First-principles data

Within OFR2, Hf2CS in R3m (remark: doubtful: the average over energy may be far from the value at the Fermi level itself, and can even change the other way) is found to have a mean density of states in a window of roughly ±0.2 eV centred on EF of 0.108 states/eV per atom.
Within r2SCAN, KGeTaO5 in C2/c is found to have a harmonic mean of the directional hole effective masses of 2.467 m0.
Within HSE06, 2H-Au (ε_[11-20] = -0.5%, uniaxial) (remark: doubtful: the k-mesh, or the interpolation on it, may be too coarse) is found to have an energy difference ΔE with respect to the unstrained lattice of -0.427 meV atom⁻¹ and a uniaxial tensile stress (negative in compression) of 0.621 GPa.
Within r2SCAN, TaW2Mo2 in I4/mmm, tetragonal is found to have a ρab (phonon-limited, 300 K) of 4.495 μΩ cm, a phonon-induced electrical resistivity in the c direction at room temperature of 5.623 μΩ cm, a λe-ph of 0.188 and an electronic mean free path at room temperature of 26.39 nm.
Nb4AuSiC2 in P-6m2 was studied in r2SCAN, where its ρab (phonon-limited, 300 K) equals 49.92 μΩ cm, its phonon-induced electrical resistivity in the c direction at room temperature equals 85.33 μΩ cm, its λe-ph equals 0.614 and its electronic mean free path at room temperature equals 3.969 nm.
Within WC, AuAlS2 in I-42d is found to have a calculated energy gap of 0.73 eV.
Within HISS, Cu2GaAlSeS3 in P1 is found to have a calculated energy gap of 3.08 eV.
Within r²SCAN+D4, Ca2HgZnTe4 in R3m, rhombohedral (remark: without LO-TO splitting) is found to have a highest-frequency Γ mode without LO–TO splitting of 236 cm^-1.
KHI2 in I4/mcm, tetragonal (biaxial ε∥ = +1.5%, (001) plane) was studied in r2SCAN, where its a-axis length equals 8.165 Å, its lattice parameter c equals 8.549 Å, its density equals 3.425 g cm⁻³, its mean nearest-neighbor separation equals 2.367 Å, its minimum first-shell distance around K equals 3.721 Å and its maximum first-shell K–neighbour separation r_max equals 3.721 Å.
Within TM, BSiSbN4 in R3, rhombohedral is found to have a cell volume per atom of 14.7 Å³ per atom.
SrRuIrSe6 in P312, trigonal was studied in WC (remark: doubtful: it includes the strain energy of another functional's geometry), where its ΔEf equals -0.49 eV atom⁻¹.
Au4H4SeS3 in Cm, monoclinic (biaxial ε∥ = -2.4%, (100) plane) was studied in rVV10, where its lowest ω_opt(Γ) (< 0 if imaginary) equals 34.70 cm^-1.
Within r²SCAN+rVV10, Sc4GeO8 in C2/m, monoclinic (remark: doubtful) is found to have a harmonic mean of the directional hole effective masses of 6.435 m0.
Within r2SCAN, Cu2ZnSnS2Te2 in Fmm2 is found to have a maximum first-shell Zn–neighbour separation r_max of 2.631 Å.
Ir2Si in Fm-3m, cubic was studied in PET-OMat-S (machine-learned potential), where its VRH shear modulus G equals 39.17 GPa, its Young's modulus (Voigt–Reuss–Hill average) equals 111.8 GPa, its isotropic Poisson ratio (VRH) equals 0.426, its longitudinal wave speed cL in a polycrystal equals 4.492 km/s, its transverse acoustic velocity vT in polycrystalline form equals 1.608 km/s and its ΘD (elastic) equals 220.2 K.
Within PBEsol, CaBa4Se3S2 in Cm, monoclinic (lattice parameters set to CaPb4Se3S2 values) is found to have a static εr of 14.1.